WGd6O12 (R-3, #148) | r2SCAN | electron DOS effective mass: 14 m_e | N_c at room temperature: 1.3e+21 cm⁻³ | splitting between the lowest CB and the next like-spin CB: 0.06 eV | hole mass: 5.6 m_e | density of states effective mass of holes: 15 m_e | effective density of states in the valence band at room temperature: 1.5e+21 cm⁻³